Computed values

Formula  System  Functional  Remark  Centroid of the Sb p resonance in the conduction band relative to E_VBM [eV]  Bottom of the Sb p level in the conduction band (above the valence band edge) [eV]  Sb p level top in the CB, measured from the VBM [eV]  Occupation of the Sb p level in the conduction band [%]  Share on Sb of the Sb p level in the conduction band [%]
Zn2SnO4 (P4122) doped with Sb on 3.12% of the Zn sites (7.7×10²⁰ cm⁻³)  periodic supercell, dopant charge state q = 0, site next to 4 O, undoped r2SCAN cell parameters, site point group 2, SOC not included  LAK on r²SCAN geometries  not checked against measurements  4.93  4.45  5.30  0.0  32